DFT results

Within DFT-r2SCAN, interstitial As in Ga3AlP4 (P-43m) (an ordered alloy) is found to have a distance from the As atom to its nearest neighbour, Ga (charge -1) of 2.29 Å.